formula  symmetry  case  functional  remark  result
hydroxylated monoclinic HfO2(-111), with 2.3 terminal OH, 2.3 bridging OH and 2.3 H2O per nm²  -  reaction O-H* + TiCl4 → O-TiCl3* + HCl (first ligand exchange), 1.31 nm² cell  rev-vdW-DF2//r2SCAN+rVV10  not checked against measurements; other bonds change too  energy of the separated products relative to the separated reactants -1.01 eV; reaction energy ΔE_r before product desorption, referenced to the separated reactants -1.43 eV; volatile by-product desorption energy 0.42 eV
ZrSiO4  I4_1/amd  complex formed by a La dopant on a Zr site and an Y dopant on a Zr site, ground-state structure at each charge state q  DFT-HSE06  the supercell may bias an open shell's anisotropy; not checked against measurements  lowest eigenvalue of the elastic dipole tensor in charge state 0 (positive for lattice expansion) 33.6 eV; median of the three elastic dipole tensor eigenvalues for the defect with charge 0 (positive when the crystal tends to expand) 35.2 eV; maximum eigenvalue of the elastic dipole tensor P_ij for q = 0 (positive = expansive) 46.8 eV
individual aluminum atom adsorbed on the (111) surface of copper under an equibiaxial compressive strain of 3%  -  -  r2SCAN+rVV10  -  adatom–Cu bond length (shortest) at the lowest-barrier diffusion transition state 2.36 Å; z_TS − z_top(clean) for the lowest-barrier hop 1.90 Å; Bader charge at the saddle point of the lowest-barrier hop 0.88 e; absolute Hirshfeld spin moment of the adatom at the saddle point of the easiest hop 0.00 μB
GaAs(110), with one OH on each top Ga and one H on each top As  -  F atom (in F5W; bonded to W; F-W 1.85 Å; one of 4 alike) of the adsorbed product of the step O-H* + WF6 → O-WF5* + HF, coverage 0.74 per nm²  r2SCAN on r2SCAN+rVV10 geometries  the surface is metastable, as it has a lower form; the product may have lower forms; less sure, as electrons probably drifted into a level that the hole pulls down  net Bader charge of the core-ionized fluorine atom, core-hole charge included 0.05 e; ΔN_Bader of the adsorbate (core-hole state minus ground state, overestimates charge transfer) 0.29
Nb3Al  Pm-3n  randomly placed Nb atoms on Al sites, defect-to-lattice-site ratio 6.2:100, corresponding to 25% of the aluminum positions  DFT-PBEsol  -  closest Al···Al contact 4.43 Å; d_min(Al–Nb) 2.86 Å; closest Nb···Nb contact 2.56 Å
Si4O5N2 on Si(001)  -  Si atom (bonded to 1 H at 1.47 Å, 1 N at 1.71 Å and 2 Si at 2.33 to 2.35 Å; bonded to the added H; 1.2 Å into the Si from the interface) at interstitial H (charge 0; spin moment 1 μB; at the interface) in a stack  PBEsol ΔSCF on HSE06 geometries  atoms' shifts narrowly missed their lab check; one small model of the interface; the mean of any spin-split line; atoms move off their sites; the frozen core made Si's shifts 12% too large in test molecules  Si 2p BE shift (zero at the mean line inside defect-free Si) 0.38 eV
CH2CC(O)O on Ir(100)  -  -  rev-vdW-DF2  -  q_ads (Bader) -0.75 e; work function shift on adsorption at 1 adsorbate per 1.19 nm² 0.18 eV; maximum harmonic vibrational wavenumber of the adsorbate 3057 cm⁻¹
Ru2Si  Pnma  free-standing 0.7 nm thick (100) film, 16-atomic-layer slab, both surfaces Ru-terminated, unrelaxed spacing of 0.18 Å to the subsurface Si layer, T = 300 K, transport along [010]  DFT-r2SCAN  not checked against measurements; magnetic here, unlike the bulk, perhaps spuriously; functionals differ widely on its moments  ballistic Landauer conductance per width 6.89 G₀/nm; ballistic conductance per unit cross-sectional area 0.760 ×10¹⁵ S/m²; (G_bal/A)/(G_bal/A)_bulk 1.01; electrical conductivity normalized to the bulk value for the same constant relaxation time 0.835; ratio of majority-spin to total ballistic conductance 54 %
RuAl  Pm-3m  kink in the step along [1-11] on the (110) surface, unreconstructed vicinal (10 7 -2), kink separation 12.0 Å, terrace width 8.9 Å, kink Al excess of −0.5 atoms relative to crystal and terraces, Al atoms of coordination 12 (neighbours within 3.09 Å), averaged  DFT-PBEsol  -  displacement u_⊥ from the bulk lattice site (normal to the vicinal plane, positive outwards) 0.01 Å; mean bond-length relaxation (d − d_bulk)/d_bulk -0.1 %
reaction Si2Cl6* → 2 SiCl3* on Ni/Si-terminated NiSi(111) precovered with 5.2 Cl per nm²  -  surface cell area 1.16 nm²  harmonic transition-state theory on r2SCAN+rVV10//rev-vdW-DF2  the same calculation in rev-vdW-DF2 missed its lab check on clean surfaces' barriers; the search may have missed a lower arrangement of the layer; only an estimate, as no saddle converged; may be too fast, as any rise to the separated fragments isn't counted  log10 k_fwd (s⁻¹) at 200 °C -17.9; log10 k_fwd (s⁻¹) at 300 °C -12.8; log10 k_fwd (s⁻¹) at 400 °C -9.2; log10(s_r) at 300 °C, with s_r the reactive sticking coefficient without blocking by the layer -25.6
gas–solid reaction 5 TiF4(g) + 16 Si2Cl6(g) → Ti5Si3(s) + 19 SiCl4(g) + 10 SiCl2F2(g)  -  -  RPBE//rev-vdW-DF2  this method missed its lab check, putting depositions too far uphill  electronic energy of reaction -2.53 eV; ΔG at 200 °C with each gas at 1 bar -6.81 eV; ΔG at 300 °C with each gas at 1 bar -7.59 eV; ΔG at 400 °C with each gas at 1 bar -8.35 eV
CH3OH* → CH3O* + H*, Ru(0001), 1.9 chd nm⁻² precoverage  -  1.59 nm² cell, chd: 1,3-cyclohexadiene  harmonic transition-state theory on rev-vdW-DF2  this method missed its lab check on clean surfaces' barriers; any barrier to entering the layer is left out  log10(s_r) at 300 °C, with s_r the reactive sticking coefficient without blocking by the layer -1.5
GaSb  F-43m  recoiling Ga atom, E_recoil = 11.9 eV, single run, T = 0 K, N = 144 atoms, CN = 4 (Sb), PKA direction [1 1 0.17], 28° off the PKA→Sb bond vector, impact parameter b = 0.5 Å to Ga 4.3 Å ahead  RPBE on r2SCAN geometries  not checked against measurements  total formation energy of the relaxed residual defects 3.90 eV
m-ZrO2  -  H dopant on an O site, 1×10²⁰ defects per cm³ on 3-coordinated O sites, each of charge -1, excluding phonon scattering by free carriers  PBEsol (partly with r2SCAN force constants) + T-matrix and Boltzmann transport  the same calculation in r2SCAN missed its lab check on dopants that give free carriers; the defect's scattering is probably a little low; the change in the bonds probably reaches beyond the atoms calculated; the host's anharmonic force constants fit less well than usual; rough, as an atom is too loosely held to be harmonic; sensitive to a small gap between the defect's levels  average phonon-defect scattering rate at 1.5 THz due to force-constant changes only 3.2 ns⁻¹; average phonon-defect scattering rate at 2 THz due to force-constant changes only 17 ns⁻¹; average phonon-defect scattering rate at 3 THz due to force-constant changes only 59 ns⁻¹; average phonon-defect scattering rate at 4 THz due to force-constant changes only 100 ns⁻¹; average phonon-defect scattering rate at 6 THz due to force-constant changes only 110 ns⁻¹; average phonon-defect scattering rate at 8 THz due to force-constant changes only 110 ns⁻¹
Ho-doped polar orthorhombic Hf0.5Zr0.5O2 (Pca2₁) with Ho on 6.25% of cation sites and charge-compensating vacancies on 1.56% of O sites  -  no applied stress, Hf15Zr15Ho2O63 quasirandom supercell (one configuration), homogeneous reversal via polar-spacer layer interchange  DFT (LDA)  not checked against measurements  polarization reversal barrier 42.8 meV per formula unit; reaction energy of polarization switching, E_final − E_initial, without dopant rearrangement 17.7 meV per formula unit; P_s = ΔP/2 along the c axis 51.3 μC/cm²
self-supporting (100)-cut sheet of tetragonal anatase (I41/amd) TiO2 made up of 8 layers of cations  -  2×1 cell of 72 Å² with 2 (O → 2 Cl) exchanges per face  r2SCAN+rVV10  not checked against measurements  mean cation q_Bader (cation layer 1 from the surface, two-face average) 2.27 e; mean cation q_Bader (cation layer 2 from the surface, two-face average) 2.32 e; mean cation q_Bader (cation layer 3 from the surface, two-face average) 2.35 e; mean cation q_Bader (cation layer 4 from the surface, two-face average) 2.36 e
a-InZnO (In:Zn = 1:1)  -  In atom (bonded to 5 O; 3.39 Å from the defect) at interstitial H (charge -1; as H on metal; nearest metals In at 1.9 Å, Zn at 2.0 Å, In at 2.2 Å, In at 3.0 Å and In at 3.4 Å)  LAK on r2SCAN geometries  such values missed their lab check, which had only other elements; a learned potential made the glass; usually not the lowest form at this charge; includes a lasting rearrangement of the glass  ¹¹⁵In C_Q -157 MHz
bilayer of a-HfO2 on top of a-In3GaZn2O8  -  Zn atom (bonded to 4 O at 1.91 to 2.07 Å; 2.1 Å from the defect's centre; 5.4 Å into the amorphous In3GaZn2O8 from the interface) at an O vacancy (charge 0; 4.0 Å into the amorphous In3GaZn2O8 from the interface) in a stack  PBEsol ΔSCF on HSE06 geometries  atoms' shifts narrowly missed their lab check; one small model of the interface; includes a wider rearrangement of the stack; atoms move off their sites; the defect has rebonded away from its first site  Zn 2p chemical shift relative to the same atom in the absence of the defect 0.50 eV; initial-state part of the defect-induced Zn 2p BE shift (same atom, with vs. without the defect) 0.70 eV; final-state (screening) contribution to the Zn 2p binding energy shift relative to the same atom in the defect-free structure -0.20 eV
wurtzite BeO  P6_3mc  diffusion of interstitial S, path: the lowest for long-range travel, charge -2  DFT-PBEsol  not checked against measurements  lowest eigenvalue of the saddle-point elastic dipole tensor relative to the orientation-averaged ground state (positive for lattice expansion) -7.6 eV; middle principal value of the elastic dipole difference between the transition state and the orientational average of the ground state, positive for expansion -3.3 eV; max. principal value of the migration dipole tensor, transition state minus orientational average of the ground state (> 0 for expansion) 22.7 eV
amorphous In-Ga-Zn-O (In:Ga:Zn = 3:1:1)  -  O atom (bonded to 2 In and 1 Zn; 2.88 Å from the defect) at interstitial H (charge -1; as H on metal; nearest metals Zn at 1.6 Å, In at 1.9 Å, In at 2.3 Å, Zn at 3.0 Å and Zn at 3.5 Å)  LAK on r2SCAN geometries  such values missed their lab check; a learned potential made the glass; usually not the lowest form at this charge  NQCC C_Q for ¹⁷O 3.79 MHz
scission of the In-O linkage in In(OH)2(H2O)-OZn(OH)(H2O)2, a cluster model for an oxide containing In, Ga, Zn or Sn such as IGZO or ITO, by HCl in water  -  microsolvated by 3 additional H2O, c(preassociated etchant) = 1 mol/L, entering ligand first adds to the metal center  r2SCAN-D4/SMD//B3LYP-D4  this method missed its lab check; includes the metal's uptake of water; the metal may hold too few waters; forms with a further bridge, which can be much lower, were left out  G(reactant complex) − G(separated reactants) at 25 °C -73.2 kJ mol⁻¹; ΔG of TS1 for In-Cl bond formation at 25 °C with respect to the separate reactants -52.7 kJ mol⁻¹; free energy at 25 °C of the intermediate with the bond unbroken and a new non-aqua ligand on the metal centre, relative to the isolated reactants -87.0 kJ mol⁻¹; Gibbs free energy change ΔG on going from the separated reactants to the second TS (In–O scission) at 25 °C -57.5 kJ mol⁻¹; product-complex free energy at 25 °C, referenced to the free reactants -72.3 kJ mol⁻¹
EI fragmentation Y(NCO)3 + e⁻ → [NCO]⁺ + Y(NCO)2 + 2e⁻ (gas phase)  -  -  CCSD(T)//ωB97X-D3(BJ)  not checked against measurements  0 K thermochemical limit for the reaction 17.03 eV
Ta2AlC  P6_3/mmc  Cl interstitial, HCl/H2 atmosphere at 1 bar per gas, in the absence of compound formation  DFT-r2SCAN  not checked against measurements  log10 of the chlorine solubility (atoms per host atom) at 100 °C -48.0; log10 of the chlorine solubility (atoms per host atom) at 400 °C -29.2; log10 of the chlorine solubility (atoms per host atom) at 800 °C -20.3
gas-phase ligand-exchange reaction MoH(O)2Cl + AlH3 → MoH2(O)2 + AlH2Cl  -  -  PW6B95-D3(BJ)//ωB97X-D3(BJ)  not checked against measurements; one step's saddle wasn't found in DFT  relative enthalpy ΔH of the singlet TS in step 1 of 2 at 298 K (separated reactants as zero) -94.1 kJ mol⁻¹